First-principles data

crystal & symmetry & theory & minimum optical phonon frequency ω$_{min}$ at the Γ point (imaginary modes negative) [cm^-1] \\
\hline
monoclinic CdGeI$_4$ & C2/m & rev-vdW-DF2 & 37.30 \\
tetragonal In$_4$Nb$_2$Ca & I4/mmm & PBEsol & 73.26 \\
rhombohedral CuSiSbS & R3m & MACE-MPA-0+D3(BJ) (machine-learned potential) & 63.42 \\
AlAsO4 & Cmcm & SevenNet-l3i5 (machine-learned potential) & 157.3 \\
rhombohedral AgCo$_2$Si$_4$ & R$\bar{3}$m & PBEsol & 69.20 \\
tetragonal Pd$_8$W & I4/mmm & EAM (force field) & 99.90 \\
orthorhombic C$_2$H$_2$N$_2$S & Pnma & HSE06+D3(BJ) & 28.00 \\
rhombohedral In$_2$YRbCl$_6$ & R3 & SevenNet-l3i5 (machine-learned potential) & 24.86 \\
RbCrSe2 & R-3m & WC & 75.55 \\
hexagonal Hf$_2$CSb & P6$_3$/mmc & PBEsol & 59.12 \\
AgAu3In & C2/c & PBEsol & 37.79 \\
tetragonal Cu$_2$Rh$_4$Sc$_2$B & I4/mmm & PBEsol & 111.2 \\